With HSE06 ΔSCF on r2SCAN+rVV10 geometries, we obtain for a Si atom (in Cl5Si2; bonded to 3 Cl and Si) of reacted Si2Cl6 (split into Cl5Si2 (on Ge) and Cl (on Ge)) on bare Ge(100) in the p(2×2) buckled-dimer reconstruction (adsorbate coverage of 0.78 per nm²) (remark: its lab check passed, but had no case like this; other products may be lower) a core-level Si 2p3/2 binding energy (from the vacuum level of the adsorbate-free surface, calibrated to one measured line) of 107.67 eV.
With r2SCAN on HSE06 geometries, we obtain for Pt on Si's site next to interstitial Na in diamond cubic Si (Fd-3m) (charge 0, spin 1/2, about C1 symmetry, nucleus: Si with 4 Si at 2.33 to 2.36 Å, 3.96 Å from the atom with the most spin) (remark: the ground state is unsure; the isotropic part lacks core polarization) an isotropic ²⁹Si hyperfine coupling a of -22.5 MHz and an axial ²⁹Si hyperfine coupling b (A∥ = a + 2b) of -3.53 MHz.
With r2SCAN+rVV10, we obtain for a ferroelectric o-phase (Pca21) Hf₀.₅Zr₀.₅O₂ (001) layer between two grounded Ti-terminated TiN (111) contacts (8 cation planes thick, ordered alloy, rock-salt TiN strained to fit the film, abrupt single-domain model, polarization counted from cubic fluorite, with Mo in place of the metal of the electrode's first plane at its top interface, polarized away from the top interface, at the interface that the polarization points away from) (remark: not checked against measurements; the film became distorted at an interface) an areal density of contacts from the film's O to the electrode's Mo of 22.7 per nm², a shortest length of contacts from the film's O to the electrode's Mo of 2.11 Å, a mean length of contacts from the film's O to the electrode's Mo of 2.22 Å, an areal density of contacts from the film's Zr to the electrode's Mo of 13.9 per nm², a shortest length of contacts from the film's Zr to the electrode's Mo of 2.77 Å and a mean length of contacts from the film's Zr to the electrode's Mo of 3.27 Å.
Calculations on zinc incorporated on the lanthanum sublattice (ZnLa) in A-type lanthana (charge +1, spin 1, about Cs symmetry, nucleus: Zn with 4 O at 2.00 to 2.09 Å, part of the defect, 3.34 Å from the atom with the most spin) with r2SCAN on HSE06 geometries (remark: a lower, rearranged state exists) yield a quadrupole coupling eQVzz/h of ⁶⁷Zn of 21.4 MHz and a net spin on the atom (in its Voronoi cell) of -0.006 electrons.